DFT-PBEsol run on CSi4 [Imm2], +3% biaxial strain in the (001) plane finished: E(ε) − E(0) = 17.05 meV/atom, average in-plane stress (tensile positive) = 5.834 GPa
PBEsol+D3(BJ) run on CMg₂ [No. 225], +2% uniaxial strain along [111], other dimensions held finished: E(ε) − E(0) = 2.729 meV/atom, uniaxial stress (tension positive) = 3.431 GPa